Computed values

A 2D sheet of SnSSe in P3m1, #156 (layer count 2) was studied in PBE+D3(BJ), where its mean distance to the closest neighbouring atom equals 2.642 angstrom, its thickness t measured between outermost atomic centres equals 9.086 angstrom and its mean interlayer d-spacing equals 6.057 angstrom.
Within DFT-PBEsol, a (100)-oriented surface of tetragonal rutile stannic oxide (film 4.8 angstroms in thickness) is found to have a mean distance to the closest neighbouring atom of 2.010 angstrom, a slab thickness between the outermost nuclei of 4.446 angstrom and a shortest interatomic distance of 2.004 angstrom.
The (11-20) surface of TiNbC in P3m1 (6.2 Å film) was studied in DFT-PBE, where its mean distance to the closest neighbouring atom equals 2.071 angstrom, its slab thickness between the outermost nuclei equals 4.540 angstrom and its shortest interatomic distance equals 2.018 angstrom.
Within DFT-PBE, the (010) surface of Ga2AlAsSb2 in Imm2 (4.3 Å film) is found to have a mean distance to the closest neighbouring atom of 2.550 angstrom, a slab thickness between the outermost nuclei of 2.835 angstrom and a shortest interatomic distance of 2.431 angstrom.
A sheet of Sn2SeS3 in P-3m1 (2 layers) was studied in PBE+D3(BJ), where its mean distance to the closest neighbouring atom equals 2.612 angstrom, its thickness t measured between outermost atomic centres equals 9.166 angstrom and its mean interlayer d-spacing equals 5.891 angstrom.
A (11-20)-oriented surface of sodium yttrium sulfide in R-3m, #166 (film 9.8 angstroms in thickness) was studied in DFT (r2SCAN), where its mean distance to the closest neighbouring atom equals 2.697 angstrom, its slab thickness between the outermost nuclei equals 7.991 angstrom and its shortest interatomic distance equals 2.614 angstrom.
Within DFT (LDA), a (110) slab of ruthenium aluminide (thickness ~12 Å, Zr replacing the outermost Al atoms) is found to have a mean distance to the closest neighbouring atom of 2.550 angstrom, a thickness t measured between outermost atomic centres of 10.88 angstrom and a nearest-neighbour distance from a substitution site to the rest of the slab of 2.567 angstrom.
A (001)-oriented surface of FeTi2S4 in C2/m, #12 (film 15.0 angstroms in thickness) was studied in DFT (LDA) (remark: doubtful), where its mean distance to the closest neighbouring atom equals 2.261 angstrom, its slab thickness between the outermost nuclei equals 14.46 angstrom and its shortest interatomic distance equals 2.205 angstrom.